When the recoil ejection of AlF from the surface of fluorinated α-Al2O3(1-102), with 8.2 terminal F and 8.2 bridging F per nm² (kick along the outward normal to the group AlF as a whole with ligands that it shared with its neighbours, which has 5 Al-O and 2 F-Al bonds to the surface and whose Al lies 3.19 Å below the highest atom, 1.22 nm² cell at 0 K, one trajectory after a recoil of 21.16 eV) is calculated with r2SCAN molecular dynamics, the rise of the AlF (at 5.82 fs) is 0.530 Å, the rise of the AlF (at 12.35 fs) is 1.06 Å, the rise of the AlF (at 20 fs) is 1.57 Å, the rise of the AlF (at 28.07 fs) is 2.03 Å, the rise of the AlF (at 37.5 fs) is 2.52 Å and the rise of the AlF (at 47.71 fs) is 3.02 Å.